Relaxed structures from a DFT study of Ge on Si's site next to Hf on Si's site in Si3N4 (P63/m)

They can include metastable forms and reference structures, such as a clean host or a free molecule. Learned potentials proposed many of the starting structures, and made any amorphous part.

A periodic cell (GeHfN96Si70, charge -2), relaxed in r2SCAN:
168
Lattice="0 -13.173 0 11.4081 -6.5865 0 -3.8027 6.5865 11.6245" pbc="T T T"
N 8.63 -15.335 0.721
Si 5.391 -14.698 0.731
Si 10.033 -14.317 0.699
N 5.195 -12.972 0.732
N 1.366 -11.205 0.722
N 8.956 -11.223 0.728
Si -0.214 -10.491 0.726
Si 7.378 -10.496 0.746
N 0.003 -8.778 0.72
N 7.597 -8.778 0.735
N 4.81 -8.741 0.736
Si 1.589 -8.089 0.728
Si 9.187 -8.108 0.723
N 1.395 -6.368 0.723
N 9.022 -6.38 0.727
N 1.005 -2.177 0.71
N 3.801 -2.201 0.723
Si 2.416 -1.17 0.723
Si 6.221 -7.722 0.761
N 5.18 -4.62 0.753
Si 3.597 -3.928 0.751
N 10.396 -17.57 2.183
Si 7.816 -15.842 2.175
N 6.236 -15.128 2.175
N 2.382 -13.381 2.17
N 10.038 -13.367 2.151
Si 5.188 -12.033 2.191
Si 2.227 -11.658 2.161
Si 9.811 -11.652 2.161
N 3.813 -10.982 2.159
N 6.583 -11.01 2.2
Si 4.015 -9.261 2.18
N 10.027 -8.572 2.164
N 2.432 -8.544 2.179
N 6.216 -6.791 2.214
Si 1.381 -5.411 2.179
Si 8.978 -5.417 2.177
N -0.011 -4.385 2.176
N 2.75 -4.38 2.184
N 7.609 -4.38 2.175
Si 0.206 -2.674 2.168
Si 5.98 -5.044 2.296
N 8.627 -15.261 3.596
Si 5.379 -14.74 3.639
Si 10.057 -14.309 3.604
N 5.207 -12.993 3.636
N 1.42 -11.177 3.607
N 8.978 -11.23 3.63
Si -0.157 -10.485 3.612
Si 7.402 -10.509 3.637
N 0.023 -8.771 3.62
N 4.821 -8.788 3.631
N 7.62 -8.804 3.612
Si 1.608 -8.083 3.636
Si 9.198 -8.113 3.619
N 1.413 -6.365 3.639
N 9.082 -6.387 3.611
N 5.161 -4.574 3.647
N 0.99 -2.15 3.621
N 3.778 -2.185 3.641
Si 2.41 -1.158 3.629
Si 6.227 -7.747 3.667
Si 3.639 -3.937 3.657
Si 9.131 -5.401 5.032
N 7.863 -4.293 5.001
Si 7.864 -15.791 5.058
Si 5.184 -12.039 5.079
Si 2.218 -11.647 5.077
N 3.807 -10.999 5.061
N 6.593 -11.029 5.085
Si 4.006 -9.286 5.075
N 2.439 -8.539 5.094
N -1.35 -6.795 5.068
Si 1.367 -5.405 5.089
Si -1.59 -5.088 5.074
N -0.026 -4.383 5.092
N 2.668 -4.3 5.079
Si 0.207 -2.672 5.077
N -1.378 -1.97 5.079
N 6.235 -1.985 5.1
N 2.347 -0.19 5.077
N -0.854 2.132 5.083
N 6.243 -6.996 5.164
Hf 6.539 -5.23 6.217
N 8.612 -15.249 6.531
N 5.204 -12.968 6.54
N 8.972 -11.297 6.532
N 1.435 -11.169 6.548
Si 7.415 -10.588 6.542
N 0.017 -8.769 6.539
Si 9.196 -8.114 6.529
Si 6.237 -7.966 6.534
Si -1.365 -7.73 6.534
N 8.984 -6.37 6.502
N 0.997 -2.154 6.537
N 3.765 -2.127 6.539
Si 5.384 -1.526 6.543
Si 2.385 -1.111 6.54
Si -0.146 -10.488 6.551
N 4.799 -8.889 6.552
N 7.665 -8.901 6.571
Si 1.604 -8.086 6.552
N 1.412 -6.355 6.561
Si 3.411 -3.808 6.572
N 4.783 -4.693 6.786
N 6.24 -6.909 7.904
N 7.688 -4.362 7.851
Si 5.182 -12.036 8
N 3.805 -11.004 8.029
N 6.591 -11.033 7.998
Si 3.996 -9.295 8.018
N 2.402 -8.603 8.006
N -1.374 -6.802 8.004
Si 1.318 -5.403 8.024
Si -1.615 -5.096 7.997
N -0.063 -4.376 7.995
Si 0.207 -2.668 7.998
Si 7.808 -2.691 7.966
N 6.223 -1.955 7.991
N -1.367 -1.939 7.986
N 2.346 -0.186 8.004
Si -2.401 1.198 7.979
Si 2.213 1.532 8.019
N -0.936 2.139 7.989
Ge 4.411 -6.007 8.14
N 2.565 -4.212 8.075
Si 7.391 -10.511 9.447
N 4.853 -8.799 9.446
Si -1.389 -7.758 9.448
Si 6.273 -7.765 9.408
N -2.453 -4.65 9.443
Si -2.197 -1.499 9.441
Si 5.385 -1.525 9.439
N -2.39 0.22 9.431
N -2.797 4.412 9.436
N -0.003 -8.788 9.458
N 7.639 -8.805 9.452
Si 1.583 -8.101 9.454
N 1.37 -6.372 9.466
N 4.954 -4.683 9.546
Si 3.496 -3.825 9.518
N 0.986 -2.137 9.46
N 3.774 -2.137 9.466
Si 2.389 -1.118 9.465
N 5.211 0.203 9.455
N 1.392 1.982 9.478
Si -0.196 2.664 9.464
Si 5.947 -5.075 10.84
Si 5.179 -12.018 10.903
N 3.807 -10.971 10.912
N 6.583 -10.997 10.902
Si 4.023 -9.258 10.9
N 2.438 -8.542 10.897
N -1.417 -6.799 10.899
N 6.214 -6.805 10.859
Si 1.339 -5.417 10.922
Si -1.614 -5.078 10.894
N -0.041 -4.381 10.895
N 7.562 -4.394 10.863
Si 0.202 -2.664 10.911
Si 7.795 -2.685 10.879
N -1.379 -1.954 10.902
N 6.214 -1.975 10.893
N 2.385 -0.19 10.924
Si -2.45 1.168 10.887
Si 2.211 1.532 10.944
N -1.031 2.176 10.905
N 2.662 -4.32 10.965
